{"compound": "In3Sn on amorphous Al2O3", "method": "r²SCAN with HSE06 band edges", "remark": "a learned potential made the glass; doubtful", "p-type Schottky barrier [eV]": 4.42}
{"compound": "Nb3Si/amorphous HfO2 stack", "method": "r²SCAN with HSE06 band edges", "remark": "a learned potential made the glass; doubtful", "p-type Schottky barrier [eV]": 4.09}
{"compound": "RuTa on amorphous HfO2", "method": "r²SCAN with HSE06 band edges", "remark": "a learned potential made the glass; doubtful", "p-type Schottky barrier [eV]": 3.93}
{"compound": "Ti3Hf/amorphous HfO2 stack", "method": "r²SCAN with HSE06 band edges", "remark": "a learned potential made the glass; doubtful", "p-type Schottky barrier [eV]": 4.38}
{"compound": "ML BiOCl contacted by TaN(110)", "method": "r²SCAN+rVV10 with HSE06 band edges", "remark": "the sheet didn't stay whole; this method failed a lab check: a barrier's change between two contacts, against spectra", "p-type Schottky barrier [eV]": 3.68}
{"compound": "Ta3W on amorphous HfO2", "method": "r²SCAN with HSE06 band edges", "remark": "a learned potential made the glass; doubtful", "p-type Schottky barrier [eV]": 4.14}
{"compound": "Au3W/amorphous ZrO2 stack", "method": "r²SCAN with HSE06 band edges", "remark": "a learned potential made the glass; doubtful", "p-type Schottky barrier [eV]": 3.39}
{"compound": "amorphous Al0.9La0.1O1.5–4H-SiC interface", "method": "r²SCAN with hybrid band edges", "remark": "a learned potential made the glass", "valence band offset (barrier for holes) [eV]": 2.66}
{"compound": "amorphous Hf0.7Mg0.3O1.7–GaN interface", "method": "r²SCAN with hybrid band edges", "remark": "a learned potential made the glass", "valence band offset (barrier for holes) [eV]": 1.07}
{"compound": "amorphous Hf2Sc2O7 on 4H-SiC", "method": "r²SCAN with hybrid band edges", "remark": "a learned potential made the glass", "valence band offset (barrier for holes) [eV]": 2.08}
{"compound": "AlHf on amorphous Al2O3", "method": "r²SCAN with HSE06 band edges", "remark": "a learned potential made the glass; doubtful", "p-type Schottky barrier [eV]": 4.62}
{"compound": "amorphous Sc2Zr2O7 on GaN", "method": "r²SCAN with hybrid band edges", "remark": "a learned potential made the glass", "valence band offset (barrier for holes) [eV]": 1.02}